Computed values

We ran r2SCAN meta-GGA on wurtzite AlN with Sc on 16.7% of the cation sites ((0001) film at 0% biaxial strain, one quasi-random Al40Sc8N48 cell, single domain) (remark: not checked against measurements) and found that its stiffness matrix element C11 is 352 GPa, its stiffness matrix element C12 is 144 GPa, its stiffness matrix element C13 is 122 GPa, its stiffness matrix element C33 is 287 GPa and its stiffness matrix element C44 is 111 GPa.
When tin-doped Hf0.5Zr0.5O2 in the polar Pca2_1 phase, Sn on 6.25% of cation sites ((001) film at -2% biaxial strain, one quasi-random Hf15Zr15Sn2O64 cell, single domain, axis 1 the long one and 3 along the polarization as counted from fluorite) is calculated with r²SCAN+rVV10 (remark: not checked against measurements), the stiffness matrix element C11 is 454 GPa, the stiffness matrix element C22 is 409 GPa, the stiffness matrix element C33 is 419 GPa, the stiffness matrix element C23 is 150 GPa, the stiffness matrix element C13 is 136 GPa and the stiffness matrix element C12 is 199 GPa.
When In-substituted wurtzite GaN (16.7% cation-site substitution) ((0001) film at +3% biaxial strain, one quasi-random Ga40In8N48 cell, single domain) is calculated with DFT (PBEsol) (remark: not checked against measurements), the stiffness matrix element C11 is 268 GPa, the stiffness matrix element C12 is 83 GPa, the stiffness matrix element C13 is 82 GPa, the stiffness matrix element C33 is 289 GPa and the stiffness matrix element C44 is 85 GPa.
We ran DFT (PBEsol) on gadolinium-doped ZrO2 in the polar Pca2_1 phase, Gd on 6.25% of cation sites with compensating V_O on 1.56% of O sites ((001) film at +3% biaxial strain, one quasi-random Zr30Gd2O63 cell, single domain, axis 1 the long one and 3 along the polarization as counted from fluorite) (remark: not checked against measurements) and found that its stiffness matrix element C11 is 175 GPa, its stiffness matrix element C22 is 310 GPa, its stiffness matrix element C33 is 314 GPa, its stiffness matrix element C23 is 99 GPa, its stiffness matrix element C13 is 61 GPa and its stiffness matrix element C12 is 38 GPa.
We ran r²SCAN+rVV10 on antimony-doped ZrO2 in the polar Pca2_1 phase, Sb on 18.8% of cation sites with compensating V_O on 4.69% of O sites (stress-free, one quasi-random Zr26Sb6O61 cell, single domain, axis 1 the long one and 3 along the polarization as counted from fluorite) (remark: not checked against measurements) and found that its stiffness matrix element C11 is 274 GPa, its stiffness matrix element C22 is 292 GPa, its stiffness matrix element C33 is 301 GPa, its stiffness matrix element C23 is 109 GPa, its stiffness matrix element C13 is 84 GPa and its stiffness matrix element C12 is 108 GPa.
We ran r2SCAN meta-GGA on polar orthorhombic (Pca21) HfO2 with La on 6.25% of the cation sites and compensating vacancies on 1.56% of the O sites ((001) film at -1% biaxial strain, one quasi-random Hf30La2O63 cell, single domain, axis 1 the long one and 3 along the polarization as counted from fluorite) (remark: not checked against measurements) and found that its stiffness matrix element C11 is 388 GPa, its stiffness matrix element C22 is 380 GPa, its stiffness matrix element C33 is 396 GPa, its stiffness matrix element C23 is 136 GPa, its stiffness matrix element C13 is 121 GPa and its stiffness matrix element C12 is 157 GPa.
When La-substituted wurtzite AlN (33.3% cation-site substitution) ((0001) film at +1% biaxial strain, one quasi-random Al32La16N48 cell, single domain) is calculated with r²SCAN+rVV10 (remark: not checked against measurements), the stiffness matrix element C11 is 191 GPa, the stiffness matrix element C12 is 107 GPa, the stiffness matrix element C13 is 100 GPa, the stiffness matrix element C33 is 233 GPa and the stiffness matrix element C44 is 46 GPa.
When wurtzite GaN with B on 16.7% of the cation sites (stress-free, one quasi-random Ga40B8N48 cell, single domain) is calculated with r²SCAN+rVV10 (remark: not checked against measurements), the stiffness matrix element C11 is 406 GPa, the stiffness matrix element C12 is 144 GPa, the stiffness matrix element C13 is 102 GPa, the stiffness matrix element C33 is 396 GPa and the stiffness matrix element C44 is 109 GPa.
When wurtzite AlN co-doped with Zn (4.17% of cation sites) and Si (4.17% of cation sites) (stress-free, one quasi-random Al44Zn2Si2N48 cell, single domain) is calculated with r2SCAN meta-GGA (remark: not checked against measurements), the stiffness matrix element C11 is 402 GPa, the stiffness matrix element C12 is 137 GPa, the stiffness matrix element C13 is 105 GPa, the stiffness matrix element C33 is 386 GPa and the stiffness matrix element C44 is 120 GPa.
When polar orthorhombic (Pca21) Hf0.5Zr0.5O2 with Ga on 6.25% of the cation sites and Ta on 6.25% of the cation sites (stress-free, one quasi-random Hf14Zr14Ga2Ta2O64 cell, single domain, axis 1 the long one and 3 along the polarization as counted from fluorite) is calculated with DFT (PBEsol) (remark: not checked against measurements), the stiffness matrix element C11 is 333 GPa, the stiffness matrix element C22 is 372 GPa, the stiffness matrix element C33 is 374 GPa, the stiffness matrix element C23 is 126 GPa, the stiffness matrix element C13 is 100 GPa and the stiffness matrix element C12 is 128 GPa.
We ran DFT-LDA on polar orthorhombic (Pca21) HfO2 with Ca on 3.12% of the cation sites and compensating vacancies on 1.56% of the O sites ((001) film at -2% biaxial strain, one quasi-random Hf31CaO63 cell, single domain, axis 1 the long one and 3 along the polarization as counted from fluorite) (remark: not checked against measurements) and found that its stiffness matrix element C11 is 466 GPa, its stiffness matrix element C22 is 407 GPa, its stiffness matrix element C33 is 431 GPa, its stiffness matrix element C23 is 157 GPa, its stiffness matrix element C13 is 160 GPa and its stiffness matrix element C12 is 214 GPa.
When terbium-doped Hf0.5Zr0.5O2 in the polar Pca2_1 phase, Tb on 12.5% of cation sites with compensating V_O on 3.12% of O sites (stress-free, one quasi-random Hf14Zr14Tb4O62 cell, single domain, axis 1 the long one and 3 along the polarization as counted from fluorite) is calculated with r2SCAN meta-GGA (remark: not checked against measurements), the stiffness matrix element C11 is 318 GPa, the stiffness matrix element C22 is 374 GPa, the stiffness matrix element C33 is 378 GPa, the stiffness matrix element C23 is 130 GPa, the stiffness matrix element C13 is 108 GPa and the stiffness matrix element C12 is 137 GPa.